Calculated properties

We ran r2SCAN meta-GGA on Sc3NiAg (Fmmm, #69) and found that its volume-normalized absorption cross section of a small nanosphere in water (400–700 nm) is 21 μm²/μm³ and its volume-normalized absorption cross section of a small nanosphere in water (700–1350 nm) is 6.1 μm²/μm³.
When Sc2Co3Zn (P6_3/mmc, #194) is calculated with r2SCAN meta-GGA, the volume-normalized absorption cross section of a small nanosphere in water (400–700 nm) is 15 μm²/μm³ and the volume-normalized absorption cross section of a small nanosphere in water (700–1350 nm) is 4.4 μm²/μm³.